Calculated properties

| Formula | Symmetry | System | Method | Remark | Solution energy (against bulk V and bulk Mo) [eV] |
|---|---|---|---|---|---|
| intermetallic Mo₃Al | Pm3̄n, no. 223 | vanadium incorporated on the molybdenum sublattice | PBEsol on r²SCAN geometries | not checked against measurements | -0.14 |